otherwise H-covered Si(110), band of the umbrella of GeH3 bonded to Si (2 modes per cell) at the reacting site after the step Ge2H6(g) → GeH3* + GeH3* (at two top atoms that face each other across a trough (bare Si and bare Si)), 1.3 nm² cell by r2SCAN+rVV10 (remark: the product may have lower forms) -> ω<sub>harm</sub> (intensity-weighted mean) 775 1/cm, harmonic wavenumber with deuterium substituted for hydrogen 556 1/cm
amorphous Si<sub>3</sub>N<sub>4</sub> surface carrying 4.3 × 10¹⁴ NH<sub>2</sub>/cm² and 4.3 × 10¹⁴ NH/cm², band of the bend of NH bonded to Hf and Si (mixed with the Si-N stretch of NH bonded to Hf and Si; Hf-N stretch of NH bonded to Hf and Si; one mode per cell) at the reacting site after the step N-H* + HfCl4 → N-HfCl3* + HCl, in-plane cell area of 1.2 nm² by rev-vdW-DF2 (remark: such values missed their lab check in r2SCAN+rVV10; one small patch, and a learned potential made the glass; the product may have lower forms) -> harmonic frequency ω 921 1/cm
α-cristobalite SiO<sub>2</sub>(101) slab bearing 4.9 single silanols (≡Si-OH) per square nanometer of surface, band of the Si-O stretch of O bonded to Ru and Si (one mode per cell) at the reacting site before the step O-Ru(C5H5)* + HCOOH → O-Ru(O2CH)* + CpH (earlier: RuCp2 binds at O-H and loses Cp as CpH), in-plane cell area of 1.6 nm² by rev-vdW-DF2 (remark: such values missed their lab check in r2SCAN+rVV10) -> harmonic frequency ω 983 1/cm
GaN, N–P complex (N<sub>i</sub>–P<sub>N</sub>), charge 0, Cs symmetry, local vibrational mode: the 4th highest of 4, in a phonon gap by r2SCAN (remark: its lab check passed, but had no case like this) -> harmonic frequency ω 352 1/cm
amorphous HfO2 with 6.7 OH per nm², band of the antisymmetric C-H stretch of CH3 bonded to Si (6 modes per cell) at the reacting site after the step O-H* + SiMe3(NMe2) → O-SiMe3* + HNMe2, 1.2 nm² cell by PBEsol (remark: such values missed their lab check in r2SCAN+rVV10; one small patch, and a learned potential made the glass; the product may have lower forms) -> ω<sub>harm</sub> (intensity-weighted mean) 3024 1/cm